## O₂PSeTi₄ (P-6m2, no. 187)
DFT-r2SCAN results
crystallographic density D_x: 5.393 g/cm3
avg. NN distance r_NN: 2.250 Å
unit cell dimension a: 3.279 Å
unit-cell edge length c: 11.02 Å
⟨d_NN⟩ (O site, 6-fold coordination): 2.151 Å